Simulation summary

compound & symmetry & case & theory & remark & result \\
\hline
AcCsF$_{4}$ & P4/mmm & +3% [001] uniaxial strain & SevenNet-l3i5 (machine-learned potential) & - & ΔE vs. the undeformed cell 3.447 meV per atom; uniaxial stress σ (positive in tension) 1.686 GPa \\
CoMnNiPt & Pmmm & (001) plane strained biaxially by +1.5% & MACE-MPA-0 (machine-learned potential) & - & ΔE vs. the undeformed cell 4.623 meV per atom; avg. in-plane stress (+ = tension) 3.718 GPa \\
GeSb$_{2}$Te$_{4}$ & R3m & (0001) plane strained biaxially by +2% & vdW-DF3-opt2 & - & ΔE vs. the undeformed cell 5.618 meV per atom; avg. in-plane stress (+ = tension) 1.379 GPa \\
Li$_{3}$O$_{4}$Ta & C2/m & (001) plane strained biaxially by -1% & PBEsol & - & ΔE vs. the undeformed cell 1.320 meV per atom; avg. in-plane stress (+ = tension) -2.324 GPa \\
Li4Cl3Br & Pm-3m & -1.2% biaxial strain in the (001) plane & WC & - & ΔE vs. the undeformed cell 1.535 meV per atom; avg. in-plane stress (+ = tension) -0.933 GPa \\
ClLuO$_{4}$Sb$_{2}$ & P4/mmm & (100) plane strained biaxially by +0.8% & r²SCAN+D3(BJ) & - & ΔE vs. the undeformed cell 0.794 meV per atom; avg. in-plane stress (+ = tension) 1.047 GPa \\
L12 Pd3Sn & Pm-3m & +3% biaxial strain in the (110) plane & LDA & - & ΔE vs. the undeformed cell 24.34 meV per atom; avg. in-plane stress (+ = tension) 8.490 GPa \\
B$_{3}$CMo$_{6}$ & Amm2 & (001) plane strained biaxially by -1.5% & SevenNet-0 (machine-learned potential) & - & ΔE vs. the undeformed cell 6.134 meV per atom; avg. in-plane stress (+ = tension) -5.854 GPa \\
Bi$_{2}$MgTe$_{4}$ & R-3m & [0001]–[1-100] shear strain: +1.2% & LDA & - & ΔE vs. the undeformed cell 0.413 meV per atom; shear stress 0.356 GPa \\
PtS$_{3}$Se$_{3}$Sn$_{2}$ & P3m1 & +2.4% [0001] uniaxial strain & r²SCAN+rVV10 & - & ΔE vs. the undeformed cell 0.917 meV per atom; uniaxial stress σ (positive in tension) 0.510 GPa \\
Ca2NI & P63/mmc & +2% biaxial strain in the (10-10) plane & CHGNet 0.3.0 (machine-learned potential) & - & ΔE vs. the undeformed cell 4.664 meV per atom; avg. in-plane stress (+ = tension) 1.625 GPa \\
ordered In$_{0.5}$Al$_{0.5}$Sb & P3m1 & +4.5% (11-20) biaxial strain, out-of-plane dimension fixed & r2SCAN & - & ΔE vs. the undeformed cell 44.00 meV per atom; avg. in-plane stress (+ = tension) 4.388 GPa \\
TaNO & I41md & +1.5% biaxial strain in the (001) plane, other dimensions held & r2SCAN & - & ΔE vs. the undeformed cell 10.85 meV per atom; avg. in-plane stress (+ = tension) 8.553 GPa \\
ordered Al$_{0.25}$Ga$_{0.75}$P$_{0.5}$Sb$_{0.5}$ & C2 & (100) plane strained biaxially by -1% & LDA & - & ΔE vs. the undeformed cell 1.696 meV per atom; avg. in-plane stress (+ = tension) -1.175 GPa \\
BaIrSiO6 & P312 & -1% uniaxial strain along [11-20] & PBEsol & doubtful & ΔE vs. the undeformed cell 0.479 meV per atom; uniaxial stress σ (positive in tension) -1.139 GPa \\
ordered Sn$_{0.5}$Ge$_{0.5}$ & P-3m1 & (0001) plane strained biaxially by -0.8% & SevenNet-0 (machine-learned potential) & - & ΔE vs. the undeformed cell 0.558 meV per atom; avg. in-plane stress (+ = tension) -0.351 GPa \\